DFT results

compound, symmetry, case, theory, remark, result
N5Ta4, I4/m, "interstitial fluorine (F_i) diffusion, migration through the N site with F kicking out its occupant, in the [001] direction of maximum diffusivity, 1 bar F2 atmosphere, extrapolated from infinite dilution without compound formation", RPBE + harmonic transition-state theory on rescaled r2SCAN geometries and vibrations, "not checked against measurements; one hop wasn't confirmed by a DFT saddle, so a barrier may be higher", log₁₀ of the permeability Φ (atoms m⁻¹ s⁻¹) at 100 °C -27.1; log₁₀ of the permeability Φ (atoms m⁻¹ s⁻¹) at 400 °C -6.9; log₁₀ of the permeability Φ (atoms m⁻¹ s⁻¹) at 800 °C 2.6
tungsten mononitride, Pm-3m, "interstitial chlorine (Cl_i) diffusion, Cl on the N sublattice in equilibrium, displaced N ejected, ambient 1 bar of Cl2, dilute-limit, compound formation neglected", RPBE + harmonic transition-state theory on rescaled r2SCAN geometries and vibrations, "not checked against measurements; the lowest interstitial has a host atom off its site, which may take a high barrier to reach; in the undisturbed crystal it would dissolve less, bind to vacancies much more strongly and perhaps move faster; one saddle of the network is mostly a move of host atoms, with an assumed prefactor; a lower path may have been missed", log₁₀ of the permeability Φ (atoms m⁻¹ s⁻¹) at 100 °C -101.1; log₁₀ of the permeability Φ (atoms m⁻¹ s⁻¹) at 400 °C -48.5; log₁₀ of the permeability Φ (atoms m⁻¹ s⁻¹) at 800 °C -24.1
molybdenum disilicide, I4/mmm, "interstitial oxygen (O_i) diffusion, direction of maximum diffusivity, lying in (001), in 1 bar H2O + 1 bar H2, extrapolated from the dilute limit ignoring compound formation", r2SCAN + harmonic transition-state theory, not checked against measurements, log₁₀ of the permeability Φ (atoms m⁻¹ s⁻¹) at 100 °C -38.3; log₁₀ of the permeability Φ (atoms m⁻¹ s⁻¹) at 400 °C -11.9; log₁₀ of the permeability Φ (atoms m⁻¹ s⁻¹) at 800 °C 0.5
titanium trialuminide, I4/mmm, "interstitial phosphorus (P_i) diffusion, kick-out path with P replacing lattice Al, fastest axis [001], PH3 and H2 partial pressures of 1 bar each, dilute limit, compound formation neglected", PBEsol + harmonic transition-state theory on rescaled r2SCAN geometries and vibrations, not checked against measurements, log₁₀ of the permeability Φ (atoms m⁻¹ s⁻¹) at 100 °C -10.2; log₁₀ of the permeability Φ (atoms m⁻¹ s⁻¹) at 400 °C 4.9; log₁₀ of the permeability Φ (atoms m⁻¹ s⁻¹) at 800 °C 12.1
trinickel aluminide, Pm-3m, "interstitial phosphorus (P_i) diffusion, P kicks out Ni and occupies its site during migration, P_PH3 = P_H2 = 1 bar, extrapolated from infinite dilution, ignoring compound phases", RPBE + harmonic transition-state theory on rescaled r2SCAN geometries and vibrations, "not checked against measurements; run without spin, though r2SCAN would give the crystal moments; beyond the dilute limit, so only a formal value", log₁₀ of the permeability Φ (atoms m⁻¹ s⁻¹) at 800 °C 14.2
dititanium nitride, P4_2/mnm, "interstitial helium (He_i) diffusion, along the fastest direction [001], He pressure of 1 bar, assuming a dilute solution and no compound formation", r2SCAN + harmonic transition-state theory, "not checked against measurements; in at least one functional the barrier is too small to resolve; rough, as the barrier is comparable to kT", log₁₀ of the permeability Φ (atoms m⁻¹ s⁻¹) at 100 °C -27.1; log₁₀ of the permeability Φ (atoms m⁻¹ s⁻¹) at 400 °C -7.8; log₁₀ of the permeability Φ (atoms m⁻¹ s⁻¹) at 800 °C 1.1
AlMo3, Pm-3n, "interstitial boron (B_i) diffusion, P_B2H6 = P_H2 = 1 bar, hypothetical dilute solution with compound formation suppressed", r2SCAN+rVV10 + harmonic transition-state theory on rescaled r2SCAN geometries and vibrations, not checked against measurements, log₁₀ of the permeability Φ (atoms m⁻¹ s⁻¹) at 100 °C -12.0; log₁₀ of the permeability Φ (atoms m⁻¹ s⁻¹) at 400 °C 5.7; log₁₀ of the permeability Φ (atoms m⁻¹ s⁻¹) at 800 °C 14.0
trimolybdenum silicide, Pm-3n, "interstitial chlorine (Cl_i) diffusion, P_HCl = P_H2 = 1 bar, hypothetical dilute solution with compound formation suppressed", r2SCAN+rVV10 + harmonic transition-state theory on rescaled r2SCAN geometries and vibrations, "not checked against measurements; one hop wasn't confirmed by a DFT saddle, so a barrier may be higher", log₁₀ of the permeability Φ (atoms m⁻¹ s⁻¹) at 100 °C -101.7; log₁₀ of the permeability Φ (atoms m⁻¹ s⁻¹) at 400 °C -48.8; log₁₀ of the permeability Φ (atoms m⁻¹ s⁻¹) at 800 °C -24.3
Ni3Si, Pm-3m, "Br migration by the interstitial mechanism, at rest Br takes a site of Si and pushes that atom out, under 1 bar of Br2, as if the solution stayed dilute and no compound formed", r2SCAN+rVV10 + harmonic transition-state theory on rescaled r2SCAN geometries and vibrations, "not checked against measurements; the small cell strains the interstitial, raising its energy; the small cell strains the saddle, raising its energy; one saddle of the network is mostly a move of host atoms, with an assumed prefactor; reaching this path from the most stable site may cost more", log₁₀ of the permeability Φ (atoms m⁻¹ s⁻¹) at 100 °C -97.4; log₁₀ of the permeability Φ (atoms m⁻¹ s⁻¹) at 400 °C -46.2; log₁₀ of the permeability Φ (atoms m⁻¹ s⁻¹) at 800 °C -22.4
Ta2N, P-31m, "S migration by the interstitial mechanism, at rest S takes a site of N and pushes that atom out, in the fastest direction, within the (001) plane, under 1 bar of S2, as if the solution stayed dilute and no compound formed", r2SCAN + harmonic transition-state theory, "not checked against measurements; the lowest interstitial has a host atom off its site, which may take a high barrier to reach; in the undisturbed crystal it would dissolve less, bind to vacancies more strongly and perhaps move faster; one saddle of the network is mostly a move of host atoms, with an assumed prefactor; reaching this path from the most stable site may cost more", log₁₀ of the permeability Φ (atoms m⁻¹ s⁻¹) at 100 °C -35.9; log₁₀ of the permeability Φ (atoms m⁻¹ s⁻¹) at 400 °C -12.3; log₁₀ of the permeability Φ (atoms m⁻¹ s⁻¹) at 800 °C -1.3
hafnium mononitride, Fm-3m, "interstitial carbon (C_i) diffusion, ground state C on a N site with the N atom pushed out, 1 bar each of CH4 and H2, dilute limit, no compound formation", r2SCAN + harmonic transition-state theory, not checked against measurements; reaching this path from the most stable site may cost more, log₁₀ of the permeability Φ (atoms m⁻¹ s⁻¹) at 100 °C -72.4; log₁₀ of the permeability Φ (atoms m⁻¹ s⁻¹) at 400 °C -27.7; log₁₀ of the permeability Φ (atoms m⁻¹ s⁻¹) at 800 °C -6.8